rev-vdW-DF2 predicts that substitutional Sn at the Ru site 1.3 Å below the Al-terminated RuAl(100) surface (remark: metastable, as the impurity lies lower away from the site) has a height of Sn relative to the top atomic plane of the clean surface of -1.40 angstrom, a Sn off-centering distance of 0.14 angstrom, a closest tin–aluminum contact distance of 2.74 angstrom, a closest tin–ruthenium contact distance of 2.79 angstrom, a Bader charge on Sn of -0.46 e and a greatest distance moved by a host atom of 0.35 angstrom.

rev-vdW-DF2 predicts that the Co/Si-terminated (110) face of CoSi2 with one tin atom substituted at a top-layer cobalt site (Sn relaxes off the site) has a height of Sn relative to the top atomic plane of the clean surface of 1.02 angstrom, a Sn off-centering distance of 1.02 angstrom, a closest tin–silicon contact distance of 2.81 angstrom, a Bader charge on Sn of 0.25 e and a greatest distance moved by a host atom of 0.36 angstrom.

rev-vdW-DF2 gives Sn substituting for one Rh atom at a depth of 1.8 Å in Rh(100) a height of Sn relative to the top atomic plane of the clean surface of -1.78 angstrom, a Sn off-centering distance of 0.05 angstrom, a closest tin–rhodium contact distance of 2.69 angstrom, a Bader charge on Sn of 0.91 e and a greatest distance moved by a host atom of 0.09 angstrom.

rev-vdW-DF2 gives Sn filling a single Ni vacancy 0.7 Å beneath the δ-Ni2Si(100) surface with Ni termination (axes b < a < c, Sn relaxes off the site) a height of Sn relative to the top atomic plane of the clean surface of 0.73 angstrom, a Sn off-centering distance of 1.41 angstrom, a closest tin–nickel contact distance of 2.61 angstrom, a closest tin–silicon contact distance of 2.66 angstrom, a Bader charge on Sn of 0.38 e and a greatest distance moved by a host atom of 0.23 angstrom.

rev-vdW-DF2 gives Sn substituting for one Si atom at a depth of 2.5 Å in Si-terminated tetragonal MoSi2(112) a height of Sn relative to the top atomic plane of the clean surface of -2.37 angstrom, a Sn off-centering distance of 0.12 angstrom, a closest tin–silicon contact distance of 2.67 angstrom, a closest tin–molybdenum contact distance of 2.68 angstrom, a Bader charge on Sn of 0.22 e and a greatest distance moved by a host atom of 0.38 angstrom.

rev-vdW-DF2 gives Sn in place of one Co atom 2.1 Å below the Al/Co-terminated CoAl(110) surface (remark: metastable, as a structure with a displaced host atom lies over 1 eV lower) a height of Sn relative to the top atomic plane of the clean surface of -1.79 angstrom, a Sn off-centering distance of 0.35 angstrom, a closest tin–cobalt contact distance of 2.57 angstrom, a closest tin–aluminum contact distance of 2.63 angstrom, a Bader charge on Sn of -0.64 e and a greatest distance moved by a host atom of 0.57 angstrom.

rev-vdW-DF2 gives the CsCl-type RuSi(110) slab with one Sn-for-Ru substitution 4.2 Å below its Ru/Si-terminated surface a height of Sn relative to the top atomic plane of the clean surface of -4.15 angstrom, a Sn off-centering distance of 0.09 angstrom, a closest tin–silicon contact distance of 2.68 angstrom, a closest tin–ruthenium contact distance of 2.82 angstrom, a Bader charge on Sn of 0.45 e and a greatest distance moved by a host atom of 0.28 angstrom.

rev-vdW-DF2 gives one Sn atom filling a single Ti vacancy 4.7 Å beneath the Si-terminated (111) facet of TiSi2 (C54) (axes a < b < c) (remark: the clean surface is partly reconstructed) a height of Sn relative to the top atomic plane of the clean surface of -4.80 angstrom, a Sn off-centering distance of 0.11 angstrom, a closest tin–silicon contact distance of 2.66 angstrom, a closest tin–titanium contact distance of 3.10 angstrom, a Bader charge on Sn of 0.18 e and a greatest distance moved by a host atom of 0.32 angstrom.